Calculated properties

Within ωB97M-V//ωB97X-D3(BJ), Mo(O)HCl⁺(g) dissociating from its rearranged geometry to Mo(O)H⁺(g) and Cl(g) (remark: not checked against measurements) is found to have a dissociation energy (T = 0 K) of 4.06 eV. Within B2GP-PLYP-D3(BJ)//ωB97X-D3(BJ), gaseous Hf(NMe2) (name: (dimethylamido)hafnium) (remark: not checked against measurements) is found to have an adiabatic ionization energy of 5.80 eV. the bond scission of adsorbed MoCl₂ that gives MoCl* and Cl* on molybdenum (111) was studied in r2SCAN+rVV10//rev-vdW-DF2 (remark: the same calculation in rev-vdW-DF2 missed its lab check), where its activation barrier relative to the adsorbed reactant equals 0.24 eV. A Si dangling bond (backed by three Si, a model of the Pb1 centre) near the interface of Si₄O₅N₂/Si(001) (1.0 Å into the Si from interface 2, total charge 0, reaction: among the atoms of Si-F + H2O, a step that breaks Si-F and Si-O and forms Si-O and Si-F) was studied in RPBE (remark: one path at one site in one model; not checked against measurements), where its IS energy vs. isolated neutral passivated site + H₂O(g) equals 0.46 eV and its final-state energy relative to the isolated neutral passivated site and gas-phase H₂O equals 1.29 eV. the reaction CH3CH2OH* → CH3CH2O* + H* on Ru(0001) precovered with 1.3 PhEt per nm² (1.59 nm² cell, PhEt: ethylbenzene) was studied in harmonic transition-state theory on RPBE//rev-vdW-DF2 (remark: the reactant is unbound in this method, so this means little), where its log₁₀ of the forward rate constant kf (s⁻¹) at 200 °C equals 5.8, its log₁₀ of the forward rate constant kf (s⁻¹) at 300 °C equals 7.1 and its log₁₀ of the forward rate constant kf (s⁻¹) at 400 °C equals 8.0. P-substituted tetragonal MoSi₂(110) (one Mo site, 0.1 Å below the Mo/Si-terminated surface) (P displaced from the lattice site after relaxation) was studied in rev-vdW-DF2 (remark: metastable, as the impurity lies lower away from the site), where its z(P) − z(top atoms of clean surface) equals 1.22 Å, its P offset from the lattice site equals 1.73 Å, its shortest P–Si distance equals 2.18 Å, its P Bader charge equals -0.93 e and its maximum displacement of the host atoms equals 0.48 Å. Within r2SCAN+rVV10, the reaction GeCl2(g) → GeCl2* (addition to dangling bonds; the Ge atom bridges the two sites) at the two atoms of one dimer (bare Si and bare Si) on otherwise hydrogen-terminated Si(001) 2x1 surface (2.36 nm² surface cell) is found to have a distance between Ge and Si at the transition state, the shorter of two bonds the reaction forms of 2.46 Å, a TS bond distance Ge-Si, longer of the two bonds formed in the reaction of 2.80 Å and a lower bound on ν‡ (imaginary mode, absolute value) of 104 1/cm. Within HSE06 on r2SCAN geometries, an O atom (bonded to 3 In and 1 Ga at 1.88 to 2.35 Å) (the lower in coupling of 2 such) in amorphous indium gallium oxide with an atomic In:Ga ratio of 2:1 (pristine, quenched model 2) (remark: such values missed their lab check; a learned potential made the glass) is found to have an electric quadrupole coupling constant C_Q of the O-17 nucleus of -1.74 MHz.